Formula	Case	Method	Remark	Removal energy (at the easiest site found, with any ligands taken from the surface) [eV]
H-terminated Si(111) (one H per top Si atom) with 5.2 H per nm² additionally adsorbed	removal of one surface atom as SiH4(g), A = 1.15 nm² per surface cell	HSE06//r2SCAN+rVV10	not checked against measurements; a rebuilt layer, which a real surface needn't reach; an upper bound	2.35